DFT results

MS1 predicts that the Cd_Al defect (12-fold site) in YRhAl₅ (space group P4/mmm) (5% Cd) has a density of states within about 0.4 eV of the Fermi level of 0.263 states/eV per atom.

optB88-vdW gives SrGaBi (space group Pnma) a density of states within about 0.4 eV of the Fermi level of 0.199 states/eV per atom.

N12 gives the Ir_Co defect (next to 6 Co) in TiTa₃Co₇Cu (space group P3m1) (1 in 21) a density of states within about 0.4 eV of the Fermi level of 1.541 states/eV per atom, a spin polarisation near the Fermi level of -6.52 %, a net spin moment of the cell of 4.295 μB and a largest spin moment on one atom of 0.474 μB.

EV93 gives Mo3Rh5 (space group Amm2) a density of states within about 0.4 eV of the Fermi level of 0.809 states/eV per atom.

HISS predicts that the Zn_Ga× defect in TiRh₄Zn₂Ga (space group P4/mmm) (32-atom cell) has a density of states within about 0.4 eV of the Fermi level of 0.198 states/eV per atom.

HSE predicts that the Sn_Al defect in Cu₂ZnAlSe₄ (space group I4̄2m) (1 in 4) has a density of states within about 0.4 eV of the Fermi level of 0.378 states/eV per atom.

PBEsol+D3(BJ) gives the Ag_Au defect in SrAuP (space group P6̄m2) (25% Ag) a density of states within about 0.4 eV of the Fermi level of 0.239 states/eV per atom.

HSE predicts that Sc₈C₄N (space group R3̄m) (remark: doubtful: the average over energy may be far from the value at the Fermi level itself, and can even change the other way) has a density of states within about 0.4 eV of the Fermi level of 0.388 states/eV per atom.

OFR2 gives the V_Ti× defect (site 4 of 5) in Ti₅NbC₂N₄ (space group P3m1) (48-atom cell) (remark: doubtful: the cells may differ in a second way, such as a distortion that only some of them made, so their differences needn't come from the stated change) a density of states within about 0.4 eV of the Fermi level of 0.309 states/eV per atom.

HISS predicts that MgNi₂Sb (space group Fm3̄m) has a density of states within about 0.4 eV of the Fermi level of 0.278 states/eV per atom.

HISS gives the V_Ge× defect (next to 2 Ge, 2 Si, 7 Ti and 1 W) in WTi₇Si₅Ge₃ (space group Pm) (32-atom cell) a density of states within about 0.4 eV of the Fermi level of 0.436 states/eV per atom.

OFR2 predicts that the Si_Nb defect (7-fold site) in Nb₅Se₄ (space group I4/m) (1 in 15) has a density of states within about 0.4 eV of the Fermi level of 0.516 states/eV per atom.

HISS gives the Sn_Si defect (next to 4 Hf and 4 Si) in hafnium disilicide (space group C2/c) (1 in 20) a density of states within about 0.4 eV of the Fermi level of 0.210 states/eV per atom.

r²SCAN gives the Pd_Cu defect (next to 3 Co, 6 Cu and 3 Ru) in Ru₃Co₇Cu₄ (space group P3m1) (25% Pd) a density of states within about 0.4 eV of the Fermi level of 0.810 states/eV per atom, a spin polarisation near the Fermi level of -31.74 %, a net spin moment of the cell of 13.45 μB and a largest spin moment on one atom of 2.006 μB.

r2SCAN+SOC gives the Hf_Ta defect (next to 7 Mo, 4 Ta and 3 W) in Ta₄W₂Mo₃ (space group P3̄m1) (6.25% Hf) a density of states within about 0.4 eV of the Fermi level of 0.644 states/eV per atom.

vdW-DF2 predicts that MgPt₄Ni₂Pd₂ (space group Imm2) has a density of states within about 0.4 eV of the Fermi level of 1.288 states/eV per atom, a spin polarisation near the Fermi level of -25.55 % and a largest spin moment on one atom of 0.658 μB.

r²SCAN gives a neutral Pt vacancy in CaPt4P2 (space group P42/mnm) (28-atom cell) a density of states within about 0.4 eV of the Fermi level of 0.431 states/eV per atom.

r2SCAN+SOC gives Ba₃SrAu₄ (space group Im3̄m) a density of states within about 0.4 eV of the Fermi level of 0.701 states/eV per atom.

GGA-PBEsol gives Sc5Pt4Sn (space group P4/mmm) a density of states within about 0.4 eV of the Fermi level of 0.677 states/eV per atom.

HSE predicts that Ta₂Ge (space group Pnma) has a density of states within about 0.4 eV of the Fermi level of 0.288 states/eV per atom.

r²SCAN gives a neutral Zn vacancy in SrAg2Zn (space group R3m) (32-atom cell) a density of states within about 0.4 eV of the Fermi level of 0.429 states/eV per atom.

GGA-PBEsol predicts that the Ga_In defect in Mg₇In (space group Fm3̄m) (1 in 8) (remark: doubtful) has a density of states within about 0.4 eV of the Fermi level of 0.414 states/eV per atom.

r²SCAN predicts that the P_O defect in Ru₄Cu₃O₁₂ (space group Im3̄) (1 in 24) has a density of states within about 0.4 eV of the Fermi level of 0.625 states/eV per atom.

HSE gives the As_Si defect (6-fold site) in Zr₁₀Si₇ (space group P3̄1m) (1 in 21) a density of states within about 0.4 eV of the Fermi level of 0.426 states/eV per atom.